Formula	Case	Functional	Remark	E$_t$ − E$_v$ (+1/0), Al$_{0.25}$Ga$_{0.75}$N [eV]	E$_C$ − E$_t$ (+1/0, Al$_{0.25}$Ga$_{0.75}$N) [eV]	Defect level (+1/0) above E$_V$ of a-SiO$_2$ [eV]	Depth of the (+1/0) defect level below the conduction band edge of amorphous SiO$_2$ [eV]
N on O's site near the interface of SiO2 on the polar faces of Al0.25Ga0.75N	1.2 Å into the amorphous SiO2 from interface 2, the N face, (000-1), of Al0.25Ga0.75N against SiO2, at a site bonded to 2 Si	DFT-HSE06	one site in one model; a metastable level; includes a wider rearrangement of the stack; not converged with the cell's size; this method missed its lab check	2.94	0.78	3.80	3.67